First-principles data

r2SCAN meta-GGA run on BiGa2Sb (P-4m2, #115), P-4m2-ordered, unlike-pair fraction 67% finished: energy relative to the P-4m2 ordering with 17% unlike pairs = 1.462 meV per atom